clean (001) face of ZrO2 in the monoclinic phase, surface O atom (bonded to 2 Zr, and to Si of the adsorbate; 0.1 Å above the adsorbate-free surface's top heavy atom) beside reacted SiMe3Cl (split into C3H9Si (on O) and Cl (on Zr)), coverage 0.93 × 10¹⁴ cm⁻² by r²SCAN+rVV10 (remark: the surface is metastable, as it has a lower form; other products may be lower) → shortest bond length O-Zr 2.09 Å, longest bond length O-Zr 2.29 Å, bond length O-Si (to the adsorbate) 1.69 Å